{"compound": "TaRu3", "space_group": "P63/mmc", "method": "r2SCAN meta-GGA", "formation energy [eV/atom]": -0.19}
{"compound": "cubic barium polonide (BaPo)", "space_group": "Fm-3m, #225", "system": "(110) surface plane, 7.5 Å thick", "method": "sX-LDA", "ionization potential [eV]": 3.83}
{"compound": "hexagonal Hf3Co2Au3", "space_group": "P-62m, #189", "method": "PET-OMat-S (machine-learned potential)", "volume [Å³/atom]": 17.0}
{"compound": "(110) tetragonal Sc2TiZn3 surface", "space_group": "P4/mmm, #123", "system": "6.9 Å thick", "method": "GAM", "remark": "doubtful: it includes the strain energy of another functional's geometry", "surface energy [J/m2]": 1.66}
{"compound": "scheelite-type lead molybdate", "method": "r2SCAN meta-GGA", "density [g/cm³]": 6.790, "mean distance to the nearest neighbour [Å]": 1.918, "lattice constant a [Å]": 5.460, "lattice constant c [Å]": 12.05, "mean distance from Pb to its 8 nearest neighbours [Å]": 2.625, "experimental value": "density 6.816 g/cm³ (scheelite, 298 K, X-ray diffraction), a = 5.41, c = 12.08 Å"}
{"compound": "orthorhombic Zr3Ti2N5", "space_group": "Immm, #71", "method": "PET-MAD-S 1.6 (machine-learned potential)", "volume [Å³/atom]": 11.2}
{"compound": "Hf2TaS3Te3", "space_group": "Cm", "system": "sheet, 1 layer", "method": "HSE06+D3(BJ)", "remark": "doubtful: it includes the strain energy of another functional's geometry", "formation energy [eV/atom]": -1.02}
{"compound": "rhombohedral Cs4CdNi3F12", "space_group": "R-3m, #166", "system": "point defect Al_{Ni} (site 1 of 2), 1 in every 6 substituted", "method": "HLE16", "net spin moment of the cell [μB]": 8.99, "largest spin moment on one atom [μB]": 1.593}
{"compound": "hexagonal Nb3Se4", "space_group": "P63/m, #176", "system": "point defect Rh_{Nb}, doped with 16.7% rhodium", "method": "r2SCAN meta-GGA", "density of states within about 0.4 eV of the Fermi level [states/eV per atom]": 0.452}
{"compound": "orthorhombic ferric arsenate (FeAsO4)", "space_group": "Pmn21, #31", "method": "r2SCAN meta-GGA", "remark": "not the ground state; doubtful", "hole mass (harmonic mean over directions) [m_e]": 1.376}
{"compound": "(11-20) rhombohedral SrNiF6 surface", "space_group": "R-3m, #166", "system": "3.6 Å thick", "method": "HSE06 hybrid DFT", "surface energy [J/m2]": 0.22}
{"compound": "trigonal Ga4NP2As", "space_group": "P3m1, #156", "method": "r2SCAN meta-GGA", "formation energy [eV/atom]": -0.31}